DFT results

Formula; Symmetry; System; Theory; Result
orthorhombic strontium calcium gallium oxide SrCaGa4O8; Imm2, orthorhombic; neutral interstitial F (F_i), 28 atoms per supercell; OFR2; "net spin moment of the cell 0.999 μB; largest spin moment on one atom 0.632 μB"
monoclinic titanium niobium oxide TiNbO4; Cm, monoclinic; neutral O monovacancy (V_O) (site 7 of 9), 36 atoms per supercell; GGA-PBEsol; density of states within about 0.4 eV of the Fermi level 0.490 states/eV per atom